Calculated properties

Compound	Space group	Case	Theory	Remark	Result
CoCu₅Sn₆	R3̄, rhombohedral	-	DFT-r2SCAN	-	E_f 0.03 eV atom⁻¹
Zr₃Co₂Cu	P4/mmm, tetragonal	-	DFT-PBEsol	without LO-TO splitting	ω_max(Γ) 212 cm^-1
Au4Ag3Al	P4/mmm	(110) surface, 8.4 Å film	PET-OMat-S (machine-learned potential)	-	surface energy 0.78 J/m²
MgIn2SiO6	I4/m	-	DFT-HSE06	-	calculated band gap 2.21 eV
Fe₂Al₃Si	Fd3̄m, cubic	Ga_{Al}, 1 out of 12	DFT-HSE06	-	ΔE_sub 0.42 eV
Ca₄PtAu	-	(101)-oriented slab, slab thickness ca. 12 Å, Miller indices {111} in the underlying cubic lattice, Mg substitution at the outermost Ca positions	DFT-PBEsol	-	electronic DOS in a window of about ±0.2 eV centered on the Fermi energy 0.376 states/eV per atom
CeZn₂Al₂	I4/mmm, tetragonal	(100) surface plane, 6.2 Å thick layer	SevenNet-0 (machine-learned potential)	-	surface energy 1.00 J/m²
ScRhSi₃	Cmmm, orthorhombic	-	DFT-r2SCAN	-	unit-cell parameter a 3.928 Å; lattice parameter b 21.52 Å; cell length c 3.907 Å; D_calc 4.668 g/cm3; nearest-neighbor distance averaged over all atoms 2.437 Å; shortest nearest-neighbor distance 2.292 Å